{"compound": "clean wz-ZnO(10-10) surface", "system": "surface Zn atom (bonded to 2 O, and to 2 Cl of the adsorbate; 1.3 Å above the adsorbate-free surface's top heavy atom) beside the adsorbed product of the step TiCl3* → TiCl2* + Cl* (earlier: TiCl4 dissociates at its bond to Cl), surface concentration Γ = 0.75 nm⁻²", "method": "r2SCAN+rVV10", "remark": "the product may have lower forms", "shortest Zn–O bond length [Å]": 2.02, "maximum Zn–O bond length [Å]": 2.06, "shortest surface–adsorbate Zn–Cl distance [Å]": 2.25, "longest Zn–Cl(ads) bond length [Å]": 2.29}